compound & case & method & remark & result \\
\hline
amorphous HfO2 on amorphous InGaZn4O7 & O vacancy with added 2 H (charge +4; 1.8 Å into the amorphous HfO2 from the interface; nearest its centre are H at 1.4 Å, O at 1.8 Å and O at 1.9 Å) in a stack & PBEsol on HSE06 geometries & atoms' shifts narrowly missed their lab check; one small model of the interface; includes a wider rearrangement of the stack; the passivant doesn't stay bonded at the defect & defect-induced initial-state Hf 4f core-level shift for one atom 3.0 Å from the defect center 0.82 eV; defect-induced initial-state Ga 2p core-level shift for one atom 3.1 Å from the defect center 0.79 eV; initial-state contribution to the defect-induced O 1s binding-energy shift ΔEB of an individual atom 3.3 Å from the defect center (algebraically lower of 2 distinct shifts at that distance) 0.62 eV; defect-induced ΔEB(O 1s) (initial state, one atom 3.3 Å from the defect center, higher of 2 distinct values there) 1.06 eV; defect-induced initial-state Hf 4f core-level shift for one atom 3.3 Å from the defect center 0.08 eV; defect-induced initial-state O 1s core-level shift for one atom 3.8 Å from the defect center 0.56 eV \\
amorphous HfO2 film on amorphous SiO2 & interstitial H (charge -1; 5.2 Å into the amorphous HfO2 from the interface; nearest its centre are H at 0.0 Å, Hf at 2.0 Å and Hf at 2.1 Å) in a stack & PBEsol on HSE06 geometries & atoms' shifts narrowly missed their lab check; one small model of the interface; includes a wider rearrangement of the stack & defect-induced initial-state Hf 4f core-level shift for one atom 2.0 Å from the defect center -0.12 eV; defect-induced initial-state Hf 4f core-level shift for one atom 2.1 Å from the defect center -0.29 eV; defect-induced initial-state Hf 4f core-level shift for one atom 2.2 Å from the defect center -0.08 eV; defect-induced initial-state O 1s core-level shift for one atom 2.2 Å from the defect center -0.17 eV; initial-state contribution to the defect-induced O 1s binding-energy shift ΔEB of an individual atom 2.3 Å from the defect center (algebraically lower of 2 distinct shifts at that distance) -0.47 eV; defect-induced ΔEB(O 1s) (initial state, one atom 2.3 Å from the defect center, higher of 2 distinct values there) -0.26 eV \\